DFT results

Q: What does r2SCAN give for the cubic dimagnesium plumbide (111) surface (space group Fm-3m) (15.9 Å film)?
A: The theoretical energy gap is 0.30 eV.